Simulation summary

r2SCAN gives an In atom (bonded to 6 O; 3.65 Å from the defect) at an O vacancy (charge +2; the missing O was bonded to 1 In, 1 Ga and 1 Zn; nearest metals Zn at 2.3 Å, In at 2.6 Å, Ga at 2.7 Å, Zn at 3.2 Å and In at 3.4 Å) in amorphous InGaZnO4 (remark: such values missed their lab check, which had only other elements; a learned potential made the glass) a C_Q (e²qQ/h) of ¹¹⁵In of -129 MHz and an EFG asymmetry parameter η of 0.51.